Formula  Space group  Case  Theory  Remark  Result
monoclinic ZrO₂  P2₁/c  complex of Ti replacing Zr and N replacing O (TiZr–NO), charge 0, spin 1/2, on the O site with 3 Zr at a mean 2.09 Å, about C1 symmetry, nucleus: O with 3 Zr at 2.03 to 2.18 Å, 2.82 Å from the atom with the most spin  DD-PBE0 on HSE06 geometries  this charge is never the stable one  isotropic hyperfine interaction with the oxygen-17 nucleus -8.64 MHz; ¹⁷O anisotropic HFCC A_aniso (A∥ = A_iso + 2A_aniso) -4.90 MHz; spin-up minus spin-down electron count in the atom's Voronoi cell 0.029 electrons
sapphire (Al₂O₃)  -  complex of an Al vacancy and Ga replacing Al (VAl–GaAl), charge -1, spin 1, about C1 symmetry, nucleus: O with 3 Al at 1.87 to 1.99 Å, 7.0 Å from the atom with the most spin  hybrid DFT (HSE06)  -  isotropic hyperfine interaction with the oxygen-17 nucleus -26.5 MHz; ¹⁷O anisotropic HFCC A_aniso (A∥ = A_iso + 2A_aniso) -61.9 MHz; nuclear quadrupole coupling constant of ¹⁷O -13.1 MHz; asymmetry parameter of the electric-field-gradient (EFG) tensor 0.23; spin-up minus spin-down electron count in the atom's Voronoi cell 0.799 electrons; site-projected net spin of s character (PAW sphere) 0.012 electrons
HfO₂  Pca2₁  complex of an O vacancy and Ti replacing Hf (VO–TiHf), charge -1, spin 1/2, on the O site with 4 Hf at a mean 2.18 Å, about C1 symmetry, nucleus: O with 2 Hf at 2.00 to 2.07 Å and 1 Ti at 2.13 Å, 2.13 Å from the atom with the most spin  PBEsol on HSE06 geometries  the electron may be partly the host's own  isotropic hyperfine interaction with the oxygen-17 nucleus -0.65 MHz; ¹⁷O anisotropic HFCC A_aniso (A∥ = A_iso + 2A_aniso) -2.87 MHz; nuclear quadrupole coupling constant of ¹⁷O 1.63 MHz; spin-up minus spin-down electron count in the atom's Voronoi cell 0.032 electrons